## Cd2V2O7 [C2/m]
an optimally tuned hybrid (PBE-based) results
tuned share of exact exchange at short range: 20.3 %
spread of the Wannier function that it's tuned on: 1.16 Å²

## AgBiS2 [R-3m, #166]
an optimally tuned hybrid (PBE-based) results
tuned share of exact exchange at short range: 17.7 %
spread of the Wannier function that it's tuned on: 3.64 Å²

## KCuTe [P63/mmc, #194]
an optimally tuned hybrid (PBE-based) results
tuned share of exact exchange at short range: 40.8 %
spread of the Wannier function that it's tuned on: 3.13 Å²

## kesterite Ag2ZnSiS4
an optimally tuned hybrid (PBE-based) results
tuned share of exact exchange at short range: 29.3 %
spread of the Wannier function that it's tuned on: 2.03 Å²

## AgIn5S8 [F-43m]
an optimally tuned hybrid (PBE-based) results
tuned share of exact exchange at short range: 24.4 %
spread of the Wannier function that it's tuned on: 2.52 Å²

## scheelite-type CaMoO4
an optimally tuned hybrid (PBE-based) results
tuned share of exact exchange at short range: 22.8 %
spread of the Wannier function that it's tuned on: 1.08 Å²

## AgZn3InS5 [P1, #1]
an optimally tuned hybrid (PBE-based) results
tuned share of exact exchange at short range: 30.1 %
spread of the Wannier function that it's tuned on: 2.09 Å²

## Ag2ZnSnTe4 [I-4, #82]
an optimally tuned hybrid (PBE-based) results
tuned share of exact exchange at short range: 30.6 %
spread of the Wannier function that it's tuned on: 3.14 Å²

## InTaO3 [C2/m, #12]
an optimally tuned hybrid (PBE-based) results
tuned share of exact exchange at short range: 45.7 %
spread of the Wannier function that it's tuned on: 2.61 Å²

## Ba2HfO4 [I4/mmm, #139]
an optimally tuned hybrid (PBE-based) results
tuned share of exact exchange at short range: 24.1 %
spread of the Wannier function that it's tuned on: 1.63 Å²

## TeS4O14 [P21/c]
an optimally tuned hybrid (PBE-based) results
tuned share of exact exchange at short range: 36.8 %
spread of the Wannier function that it's tuned on: 1.13 Å²

## Sc2Mo3O12 [Pbcn]
an optimally tuned hybrid (PBE-based) results
tuned share of exact exchange at short range: 25.3 %
spread of the Wannier function that it's tuned on: 1.06 Å²

## BaSn3O4 [P-62c, #190]
an optimally tuned hybrid (PBE-based) results
tuned share of exact exchange at short range: 37.2 %
spread of the Wannier function that it's tuned on: 2.27 Å²

## Cd3ZnS4 [P-43m, #215]
an optimally tuned hybrid (PBE-based) results
tuned share of exact exchange at short range: 29.8 %
spread of the Wannier function that it's tuned on: 2.95 Å²

## NaSbSe2 [R-3m, #166]
an optimally tuned hybrid (PBE-based) results
tuned share of exact exchange at short range: 23.0 %
spread of the Wannier function that it's tuned on: 3.76 Å²

## 1T-SnSe2 [P-3m1, #164]
an optimally tuned hybrid (PBE-based) results
tuned share of exact exchange at short range: 21.1 %
spread of the Wannier function that it's tuned on: 5.05 Å²